DFT results

r2SCAN run on ScHfNi2Sb2 (space group I-42d) finished: volume = 18.7 Å³/atom
r2SCAN run on Fe3Ni7 (space group C2/m) finished: volume = 10.9 Å³/atom